Simulation summary

compound & space group & case & functional & remark & result & expt. \\
\hline
CsGaP2 & P21 & temperature: 900, bands: hse06, carriers: holes, doping: 19 & AMSET without the carriers' screening of phonons (r2SCAN's bands fitted to HSE06's, with spin-orbit coupling) & - & μh (AMSET, 900 K) 2 cm² V⁻¹ s⁻¹; AMSET hole mobility along the second-best axis at 900 K 2 cm² V⁻¹ s⁻¹; ratio of POP to total scattering rate for holes in the pristine crystal at T = 900 K 86 %; inverse hole lifetime due to polar phonons in the impurity-free crystal at 900 K 490.3 per ps; μp from AMSET at 900 K and 10¹⁹ holes/cm³ 1 cm² V⁻¹ s⁻¹; AMSET electrical conductivity at 900 K for a hole concentration of 10¹⁹ cm⁻³ 2 S/cm & - \\
Ba₂RuC₁₈H₁₈Cl₆ & #2 & - & r2SCAN+rVV10 & - & rigidity modulus 30 GPa; modulus of elasticity 74 GPa & - \\
Ag₅NiCo₃MnO₁₀ & #5 & - & r2SCAN+U & - & rigidity modulus 52 GPa; modulus of elasticity 141 GPa & - \\
CaMnO₃ & #63 & - & r2SCAN+U with independent particles and r2SCAN+U's gap, at long wavelengths & - & long-wavelength birefringence in the independent-particle approximation 0.283; n(0) (IPA) 2.59 & - \\
LiZr3TaN6 & Ia-3 & - & DFT (r2SCAN) & - & net magnetization 0.00 Bohr magnetons per atom & - \\
VF₂ & #62 & temperature: 300 & Boltzmann equation in PET-OMat, on a structure that the potential relaxed and DFT didn't & without scattering by spins & BTE-calculated LTC along the b axis at 300 K using a machine-learning force field (MLFF) 7.38 W/m·K; phonon thermal conductivity along the c axis at 300 K from the BTE with an ML potential 26.32 W/m·K & - \\
Bi₂Ta₃Nb₃S₁₂ & #150 & temperature: 300 & DFT (r2SCAN) & - & fractional four-phonon contribution to the inverse lifetime of heat-carrying phonons at 300 K from Boltzmann transport theory at the r2SCAN level 6.2 %; mean free path above which phonons carry half of the heat at 300 K (Boltzmann transport, r²SCAN) 42.2 nm & - \\
CaZnGaSi₅As₂ & #164 & - & hybrid DFT (HSE06) & - & calculated smallest direct gap 1.41 eV & - \\
Zn2Sc2O5 & R3m & - & DFT (r2SCAN) & - & density 4.55 g cm⁻³; energy above the lowest-energy combination of other phases 106 meV atom⁻¹; cohesive energy 5.57 eV/atom & - \\
Pt6AsS11 & P2/m & temperature: 300 & DFT (r2SCAN) & - & r2SCAN-BTE phonon thermal conductivity at 300 K, maximised over all directions 87.37 W/m·K; isotopically pure average lattice thermal conductivity at 300 K (r2SCAN, BTE) 43.45 W/m·K; fractional four-phonon contribution to the inverse lifetime of heat-carrying phonons at 300 K from Boltzmann transport theory at the r2SCAN level 6.5 %; mean free path above which phonons carry half of the heat at 300 K (Boltzmann transport, r²SCAN) 167.5 nm; κ_lat along the a axis at 300 K from the phonon Boltzmann equation in r2SCAN 31.84 W/m·K; b-axis κl at T = 300 K obtained by solving the BTE with the r²SCAN functional 87.37 W/m·K & - \\
CAsOF₇ & #1 & - & r2SCAN+rVV10 & - & calculated smallest direct gap 6.20 eV & - \\
BeTe & #186 & - & DFT (r2SCAN) & - & calculated smallest direct gap 3.35 eV & BeTe (zinc blende, F-43m): smallest direct gap 4.1 eV (300 K, optical reflection) \\